According to r2SCAN with HSE06's shift, amorphous tin silicon oxide (Si/(Sn+Si) = 0.3) (remark: a learned potential made the glass) has a refractive index (633 nm) of 1.906. According to r2SCAN with HSE06's shift, amorphous AlTaSiOx (Al:Ta:Si = 50:36:14) (remark: a learned potential made the glass) has a calculated Tauc bandgap E_g of 4.99 eV and a refractive index (633 nm) of 1.809. At the r²SCAN level, amorphous Ge40Te43S17 (remark: a learned potential made the glass) shows a static dielectric constant of 21.5. According to r2SCAN with HSE06's shift, amorphous Si84B16 oxide (remark: a learned potential made the glass) has a calculated Tauc bandgap E_g of 8.50 eV and a refractive index (633 nm) of 1.454.